Formula & Symmetry & Case & Theory & Remark & Result \\
\hline
4H-carborundum & #186 & substitutional vanadium impurity at the Si site adjacent to interstitial F, 4H polytype, charge -1, spin 1/2, on the hexagonal site of Si, about Cs symmetry, nucleus: C with 3 Si at 1.85 to 1.87 Å and 1 V at 1.99 Å, 1.99 Å from the atom with the most spin & r²SCAN on HSE06 geometries & in a test radical the isotropic part was over 25% off the all-electron value & isotropic HFCC for ¹³C -13.9 MHz; dipolar part of the ¹³C hyperfine interaction, (A∥ − A$_{iso}$)/2 -1.41 MHz \\
carbon & #227 & substitutional Mo, charge 0, spin 1, about Td symmetry, nucleus: C with 4 C at 1.54 Å, 3.57 Å from the atom with the most spin, mean of 6 alike & HSE06 & - & isotropic HFCC for ¹³C 0.03 MHz; dipolar part of the ¹³C hyperfine interaction, (A∥ − A$_{iso}$)/2 0.45 MHz; spin density integrated over the atom's Voronoi cell 0.000 electrons \\